DFT-PBEsol gives Tl2Ga2SeTe3 [Fmm2] a distance from selenium to the furthest atom in its first coordination sphere of 2.457 Å.
GFN1-xTB (tight binding) predicts that PbSi₄C₅ [R3m] has a calculated direct band gap of 2.299 eV.
DFT-PBEsol gives NaAgCl₂ [P-3m1] a hole effective mass (harmonic mean over directions) of 1.304 mₑ.
rVV10 gives ZnSn3O4 [P4mm] (at 1.5 GPa) a hole effective mass (harmonic mean over directions) of 0.987 mₑ.
SCAN gives Ti₂CrN₃ [P-3m1] (+4.5% shear, axes [1-100] and [0001]) a calculated bandgap of 0.00 eV.
DFT-PBE predicts that Pb2Si3C5 [C2] has a lattice parameter a of 10.46 Å, a b-axis lattice constant of 4.751 Å, a unit-cell edge length c of 7.418 Å, a calculated density of 7.021 g/cm^3, a ⟨d_NN⟩ of 1.974 Å and a β (conventional cell) of 134.2 °.
GW (G₀W₀@PBEsol) predicts that WO₃ [Pm-3m] (+3% (001) biaxial strain, out-of-plane dimension fixed) has a calculated bandgap of 0.77 eV. Measurements on unstrained WO3 (monoclinic I (γ), P21/c) find a band gap of 2.71 eV (quasi-cubic-like crystals, nearly equal {002}, {200}, {020} facets).
DFT-PBE predicts that Fe₅Co₂PdNi₂ [P4/mmm] (at 4 gigapascals) has a lattice parameter a of 2.959 Å, a unit-cell edge length c of 13.51 Å, a calculated density of 8.715 g/cm^3, a ⟨d_NN⟩ of 2.468 Å, a shortest Pd–X distance (X in the first shell) of 2.627 Å and a distance from palladium to the furthest atom in its first coordination sphere of 2.959 Å.
DFT (LDA) gives WNbSe₂Te₂ [P3m1] (remark: doubtful: it includes the strain energy of another functional's geometry) a formation energy per atom of -0.48 eV per atom.
DFT-PBEsol predicts that MoCu [P4/nmm] has a DOS within ~0.2 eV of E_F of 0.581 states/eV per atom, an average v_F of 4.004 10⁵ m/s, an intraband plasma frequency ω_p (isotropic average) of 5.085 eV, an unscreened plasma energy in the basal plane of 5.251 eV, an unscreened plasma frequency along c of 4.736 eV and a bulk resistivity × MFP, directional mean of 10.19 10⁻¹⁶ Ω m².
PET-OMat-S (machine-learned potential) gives VCrSe₂ [C2/m] (+2.4% uniaxial strain parallel to [010]) (remark: doubtful) an elastic strain energy of 2.500 meV atom⁻¹ and a uniaxial stress (tension positive) of 1.840 GPa.
PET-OMat-S (machine-learned potential) gives HfSnS₄ [I4₁/a] a V/N of 21.2 Å³ per atom.
DFT-r2SCAN predicts that CsTe₂Se₆ [R-3m] has a formation energy per atom of -0.09 eV per atom.
DFT-HSE06 gives Cu₂SnS₃ [Cc] (-2.4% uniaxial strain parallel to [010]) a calculated direct band gap of 0.566 eV.
DFT-r2SCAN gives Ti2Pt2SiGe [P-4m2] (-3.6% uniaxial strain along [100], other dimensions held) (remark: without LO-TO splitting) a highest Γ-point phonon frequency of 358 cm^-1.
MACE-MPA-0 (machine-learned potential) predicts that Fe₃Co₄PtPd₄ [Pmm2] (-0.75% (010) biaxial strain) has an elastic strain energy of 1.146 meV atom⁻¹ and a mean in-plane stress σ_∥ (positive = tensile) of -1.852 GPa.